{"formula": "TlNiInF6", "sg": "P312", "xc": "DFT-LDA", "highest spin moment of any atom [Bohr magnetons]": 1.623}